{"compound": "Fe6Co", "space_group": "I4/mmm", "system": "(110) surface, 5.9 Å film", "method": "PBEsol", "total magnetic moment per atom [Bohr magnetons per atom]": 2.45}